DFT results

Within r2SCAN on HSE06 geometries, Ba on Hf's site next to Ba on Hf's site in monoclinic HfO2 (P21/c) (charge -1, spin 1/2, about C1 symmetry, nucleus: Hf with 8 O at 2.12 to 2.32 Å, 2.32 Å from the atom with the most spin) (remark: this charge is never the stable one) is found to have a net spin on the atom (in its Voronoi cell) of -0.011 electrons.